Simulation summary

At the r2SCAN level, TaPt3 (Pmmn) shows an energy of formation of -0.8 eV/atom.

At the r2SCAN level, Dy3Ga2Sn3 (P-62m) shows an energy of formation of -0.7 eV/atom.

According to r2SCAN, ordered Cs0.5Rb0.5Bi (P2_12_12_1) has an energy of formation of -0.5 eV/atom.

According to r2SCAN, WO3 (P-421c) (no spin) has an energy of formation of -2.3 eV/atom. In the lab, WO3 (P21/c) shows a formation enthalpy of -200.84 kcal/mol (298 K, yellow form).

According to r2SCAN, Zr10Al9C16 (P6_3/mmc) has an energy of formation of -0.7 eV/atom.

According to r2SCAN+U, MnFe2GeO6 (R3) has an energy of formation of -1.8 eV/atom.

According to HSE06, 15R-ZnS has an energy of formation of -1.0 eV/atom. As measured, ZnS (sphalerite, F-43m) has a formation enthalpy of -205.98 kJ/mol, or -1.0674 eV/atom (298.15 K).

According to HSE06+D3, 1T-TiCl2 has an energy of formation of -1.8 eV/atom. As measured, it has a formation enthalpy of -513.8 kJ/mol (298 K).

At the r2SCANh level, LiTiWO4 (P4_122) shows an energy of formation of -2.5 eV/atom.

At the r2SCAN+rVV10 level, rock-salt InSb (Fm-3m) shows an energy of formation of -0.1 eV/atom. When InSb (cubic, F-43m) is measured, the formation enthalpy is -30.5 kJ/mol (298 K).

At the r2SCAN level, MgTaN2 (P6_3/mmc) shows an energy of formation of -1.3 eV/atom.

According to r2SCAN, pyrite-type PbO2 (Pa-3) has an energy of formation of -0.9 eV/atom. When PbO2 (tetragonal, P42/mnm) is measured, the formation enthalpy is -277.4 kJ/mol, or -0.9584 eV/atom (298 K).

According to r2SCAN, ZnBeS2 (P-4m2) has an energy of formation of -1.1 eV/atom.

At the r2SCAN level, Zr2Ta2O9 (P2/m) shows an energy of formation of -3.4 eV/atom.

According to r2SCAN, zinc-blende Sn0.5Si0.5 has an energy of formation of 0.1 eV/atom.

According to r2SCAN+rVV10, Ag2Te3 (R-3m) has an energy of formation of 0.0 eV/atom.

At the rev-vdW-DF2 level, GeSb2B6N6Te (P3) shows an energy of formation of -1.0 eV/atom.

According to r2SCAN, Zn2SiO4 (Fd-3m) has an energy of formation of -2.2 eV/atom. In the lab, Zn2SiO4 (R-3) shows a formation enthalpy of -1636.7 kJ/mol, or -2.4233 eV/atom (298 K).

At the r2SCAN level, MnGe3O8 (Immm) shows an energy of formation of -1.9 eV/atom.

At the r2SCAN+rVV10 level, In6AsP5 (P31m) shows an energy of formation of -0.3 eV/atom.

At the r2SCAN level, Sc3O4 (P2/c) shows an energy of formation of -3.5 eV/atom.

At the r2SCAN level, tetragonal LaVO4 shows an energy of formation of -3.3 eV/atom.

According to HSE06, LiTiPtGa (I-4m2) has an energy of formation of -0.6 eV/atom.

According to r2SCAN, Mo2AlGe3 (C2) has an energy of formation of -0.2 eV/atom.